At the HISS level, BeZn2CdSeTe3 (Cm, #8) shows a bulk modulus of 53 GPa.

At the PET-OMAD-S (machine-learned potential) level, ordered YPt5Al0.5Ga1.5 (Amm2, #38) shows a bulk modulus of 181 GPa.

At the MACE-MPA-0 (machine-learned potential) level, La8Pd2Se2S3O (C2/m) shows a bulk modulus of 67 GPa.

According to PET-OMAD-S (machine-learned potential), MgPb3S4 (R-3m, #166) has a bulk modulus of 58 GPa.

At the r2SCAN+D3(BJ) level, BrI (Cmcm, #63) shows a bulk modulus of 10 GPa.

At the PET-OMat-S (machine-learned potential) level, ordered EuMg2Si0.5Ge1.5 (Amm2, #38) shows a bulk modulus of 49 GPa.

At the PET-MAD-S 1.6 (machine-learned potential) level, ordered Mg0.4Cd0.2Hg0.4Te (C222, #21) shows a bulk modulus of 38 GPa.

At the PET-OMAD-S (machine-learned potential) level, ordered CdSe0.25Te0.5S0.25 (Pm, #6) shows a bulk modulus of 46 GPa.

According to PBEsol, Pd2AgSb (Fm-3m, #225) has a bulk modulus of 146 GPa.

At the PBEsol level, CaLa3Te4 (P63/mmc, #194) shows a bulk modulus of 54 GPa.

At the SevenNet-l3i5 (machine-learned potential) level, Sc2TiSnN (P4/mmm, #123) shows a bulk modulus of 106 GPa.

According to rVV10, ordered Sb2S0.5Te2.5 (C2/m, #12) has a bulk modulus of 35 GPa.